Simulation summary

According to r2SCAN, harmonic, ThAu2Al2 (I4/mmm) (element: Au) has a single-axis r.m.s. atomic displacement √⟨u²⟩ of Au at T = 298 K (r2SCAN meta-GGA) of 0.088 Å.